Calculated properties

Task: estimate the PBEsol+DMFT result for Si replacing Ge (3-fold site) in monoclinic Co₂Hf₃Ge₄ (C2/m, #12) (sublattice concentration 1/16).
Answer: largest persistent d-electron local moment in the paramagnet 0.289 μ_B and maximum instantaneous local moment of a d shell 1.394 μ_B

Task: estimate the PBEsol+DMFT result for the (100) facet of tetragonal Hf₂Ni₂Ga (P4/mbm, #127) (10.3 Å thick).
Answer: largest persistent d-electron local moment in the paramagnet 0.051 μ_B, maximum instantaneous local moment of a d shell 1.046 μ_B and ratio of the quasiparticle effective mass to the band mass 1.077

Q: What does PBEsol+DMFT give for HfFe2Al (Immm)?
A: The largest persistent d-electron local moment in the paramagnet is 0.462 μ_B, the maximum instantaneous local moment of a d shell is 1.719 μ_B and the ratio of the quasiparticle effective mass to the band mass is 1.561.

Task: estimate the PBEsol+DMFT result for a neutral Ni antisite on the Pd site in tetragonal IrPdNi₂Si₂ (P4mm, #99) (24-atom supercell).
Answer: largest persistent d-electron local moment in the paramagnet 0.051 μ_B and maximum instantaneous local moment of a d shell 0.969 μ_B

Q: What does PBEsol+DMFT give for the (100) facet of tetragonal Mn₂CoNi (I4̄m2, #119) (7.0 Å thick)?
A: The largest persistent d-electron local moment in the paramagnet is 3.658 μ_B and the maximum instantaneous local moment of a d shell is 3.785 μ_B.

Q: What does PBEsol+DMFT give for tetragonal LaRhNiSi₂ (I4̄m2, #119)?
A: The largest persistent d-electron local moment in the paramagnet is 0.141 μ_B, the maximum instantaneous local moment of a d shell is 1.179 μ_B and the ratio of the quasiparticle effective mass to the band mass is 1.177.

Q: What does PBEsol+DMFT give for the (010) surface of CoNi2Se4 (C2/m) (3.6 Å film)?
A: The largest persistent d-electron local moment in the paramagnet is 0.248 μ_B, the maximum instantaneous local moment of a d shell is 1.544 μ_B and the ratio of the quasiparticle effective mass to the band mass is 1.291.

Q: What does PBEsol+DMFT give for the (100) facet of orthorhombic Ni₂AuZn (Pmmn, #59) (8.5 Å thick)?
A: The largest persistent d-electron local moment in the paramagnet is 0.341 μ_B and the maximum instantaneous local moment of a d shell is 0.989 μ_B.

Q: What does PBEsol+DMFT give for Cl replacing S (site 5 of 6) in triclinic W₂MoS₆ (P1, #1) (sublattice concentration 1/24)?
A: The largest persistent d-electron local moment in the paramagnet is 0.371 μ_B and the maximum instantaneous local moment of a d shell is 1.770 μ_B.

Q: What does PBEsol+DMFT give for trigonal Ru₅Ir₃AgCu (P3m1, #156)?
A: The largest persistent d-electron local moment in the paramagnet is 0.450 μ_B and the maximum instantaneous local moment of a d shell is 1.607 μ_B.

Q: What does PBEsol+DMFT give for a neutral Co antisite on the Al site in kappa-Co₃AlC (Pm3̄m, #221) (35-atom supercell)?
A: The largest persistent d-electron local moment in the paramagnet is 1.821 μ_B and the maximum instantaneous local moment of a d shell is 1.945 μ_B.

Task: estimate the PBEsol+DMFT result for Li replacing Si in orthorhombic CuSiO₃ (Pmma, #51) (12.5% Li-doped) (remark: not the ground state).
Answer: largest persistent d-electron local moment in the paramagnet 0.956 μ_B and maximum instantaneous local moment of a d shell 0.986 μ_B